Calculated properties

Crystal & System & Method & Remark & Result \\
\hline
silicon nitride wet-etch step in which H2O cleaves the Si-N bond of the model cluster Si(NHSiH3)(NH2)2-NHSiH3 in aqueous solution & microsolvated by 3 additional waters, in pure water, associative channel & LC-ωPBE-D3(BJ)/SMD//B3LYP-D4 & this method missed its lab check & ΔG of adduct intermediate IM4 with respect to the separate reactants at 25 °C 5.1 kJ/mol; ΔG for forming the fifth intermediate, an adduct, from the separate reactants at 25 °C 10.0 kJ/mol \\
β-Si3N4(0001) with 6.0 NH2 and 6.0 NH per nm² & band of the scissor of NH2 bonded to Si (mixed with the scissor of NH2 bonded to Hf; 3 modes per cell) at the reacting site before the step N-H* + N-Hf(NH2)3* → (N)2Hf(NH2)2* + NH3 (earlier: HfCl4 binds at N-H and loses Cl as HCl, then NH3 replaces the grafted group's Cl with NH2, releasing HCl (three times)), 1.5 nm² cell & r²SCAN+rVV10 & not checked against measurements & IR intensity per cell with the field normal to the surface 66 km/mol \\